We ran PBE+D3(BJ) on a nanosheet of barium tetrafluorostannate [P4/nmm] (2L) and found that its conduction band minimum below the vacuum level is 2.2 eV.
When PdCo5NiAgIn4 [Pmm2] is calculated with SevenNet-0 (machine-learned potential), the volume per atom is 17 Å3/atom.
We ran r2SCAN meta-GGA on the (100) surface of LaScAl2O6 [Imm2] (8.0 Å film) and found that its calculated minimum vertical band gap is 3.660 eV.
When the (11-20) face of InTiAs2 [P3m1] (8.4 Å thick film) is calculated with DFT (PBE), the net magnetic moment μ is 0.1 Bohr magnetons per atom.
When Cd8Se3Te5 [Pm] is calculated with DFT-LDA, the calculated HOMO-LUMO gap is 0.195 eV.
When the (11-20) face of vanadium monoselenide [P63/mmc] (3.6 Å thick film) is calculated with DFT (PBE) (remark: not the ground state), the net magnetic moment μ is 1.3 Bohr magnetons per atom.
We ran DFT (PBE) on a (110) film of Mg2Pb (about 10 Å thick, with Si for the outermost Pb) (remark: doubtful) and found that its WF is 3.4 eV.
We ran DFT (PBE) on HfZrGeSiO8 [I-4] and found that its volumetric mass density is 6.685 g cm⁻³, its ⟨dNN⟩ is 1.799 angstrom, its unit-cell parameter a is 4.831 angstrom, its lattice constant c is 10.61 angstrom, its Hf–neighbour distance averaged over the 8 closest atoms is 2.202 angstrom and its Zr–neighbour distance averaged over the 8 closest atoms is 2.228 angstrom.
When MgZnCd4O6 [Cm] is calculated with SevenNet-0 (machine-learned potential), the volume per atom is 15 Å3/atom.
We ran DFT (PBE) on Mg4SnSi [P4/mmm] and found that its volume per atom is 24 Å3/atom.
We ran PBE+D3(BJ) on strontium hydride fluoride [I-4m2] (with +0.75% equibiaxial strain applied parallel to (001)) and found that its calculated widest DOS gap near the Fermi level EF is 4.574 eV and its calculated HOMO-LUMO gap is 4.574 eV.
We ran DFT (PBEsol) on the (110) face of CuPt [P4/mmm] (9.8 Å thick film) (remark: doubtful: it includes the strain energy of another functional's geometry) and found that its γ_surf is 2.1 J/m^2.
When Al2AsSb [R3m] is calculated with DFT (PBEsol), the unit-cell parameter a is 4.183 angstrom and the lattice constant c is 20.54 angstrom.
When a sheet of BiSb3Se2Te4 [Cm] (2 layers) is calculated with r2SCAN+D4 (remark: doubtful), the conduction band minimum below the vacuum level is 4.3 eV.
We ran DFT (PBE) on Sb substituting for Si in Si3GeO8 [R-3] (sublattice concentration 1/6) (remark: doubtful: the moment doesn't fit the electron count, so bands are partly filled on this k-mesh) and found that its net spin magnetic moment per cell is 0.795 Bohr magnetons and its highest spin moment of any atom is 0.142 Bohr magnetons.
We ran r2SCAN meta-GGA on the (001) surface of ZrTi4N5 [Immm] (15.2 Å film) and found that its ⟨dNN⟩ is 2.076 angstrom, its slab thickness between the outermost nuclei is 13.67 angstrom and its closest atom–atom distance is 1.987 angstrom.
We ran HSE06 hybrid DFT on the (001) face of silicon (9.6-Å-thick slab passivated with hydrogen) and found that its VBM depth below vacuum is 5.5 eV.
When the (100) face of Ga2AlP3 [Imm2] (7.7 Å thick film) is calculated with HSE06@PBE, the conduction band minimum below the vacuum level is 4.0 eV.
We ran DFT (PBEsol) on the (110) face of zirconium disilicide [Cmcm] (3.6 Å thick film) (remark: doubtful) and found that its N(E) within ~0.2 eV of EF is 0.685 states/eV per atom.
When the (11-20) surface of TiHfCN [R3m] (9.4 Å film) is calculated with r2SCAN+SOC, the N(E) within ~0.2 eV of EF is 0.369 states/eV per atom.
When MgCdTiSnO6 [R3] is calculated with r2SCAN meta-GGA (remark: doubtful: it includes the strain energy of another functional's geometry), the formation energy referenced to the R3 phases of Cd2TiSnO6 and Mg2TiSnO6 is 10.34 meV per atom.
We ran DFT (PBEsol) on the (010) face of Cd2MnS3 [Imm2] (12.1 Å thick film) and found that its highest spin moment of any atom is 4.087 Bohr magnetons.
We ran r2SCAN+SOC on a neutral Si vacancy (site 6 of 7) in TaW3GeSi7 [Cm] (cell size N_atoms = 36) and found that its N(E) within ~0.4 eV of EF is 0.289 states/eV per atom.
When a sheet of gamma-InSe [R3m] (3 layers) is calculated with r2SCAN+D3(BJ), the electron band mass is 0.16 m_0.
When KBr (phase not stated) is measured, the band gap is 7.4 eV (single crystal, direct). We ran HSE06@PBE on KBr [Pm-3m] and found that its calculated widest DOS gap near the Fermi level EF is 5.110 eV and its calculated HOMO-LUMO gap is 5.110 eV.
When a nanosheet of NaGeI3 [P21/m] (1-layer) is calculated with PBE0@PBE, the VBM depth below vacuum is 6.9 eV.
We ran B3LYP on Nb substituting for Hf in HfSnS4 [P-3m1] (sublattice concentration 1/4) and found that its calculated HOMO-LUMO gap is 0.000 eV.
In experiments on Al0.5In0.5P (alloy, F-43m), the smallest direct gap is 2.61 eV (film, 6e+17 carriers per cm³, p-type cladding layer in laser structure, photoreflectance). We ran HSE06@PBE on CuPt-type InAlP2 and found that its calculated band gap is 2.1 eV.
We ran DFT (PBE) on a (11-20)-oriented film of tantalum nitride (~10 Å thick, outermost Ta replaced by V) and found that its N(E) within ~0.2 eV of EF is 0.272 states/eV per atom, its spin polarisation of the electronic states near the Fermi level is -0.88 % and its highest spin moment of any atom is 1.252 Bohr magnetons.
When MoSSe [Cm] is calculated with HSE06@PBE, the calculated minimum vertical band gap is 1.951 eV.
We ran PET-MAD-S 1.6 (machine-learned potential) on a neutral In self-interstitial in In2Al5AsSb6 [P1] (28-atom supercell, elemental reference states) and found that its defect formation energy is 1.7 eV.
We ran MACE-MPA-0 (machine-learned potential) on Mg2GeSnN4 [Pc] and found that its K0 is 132 GPa.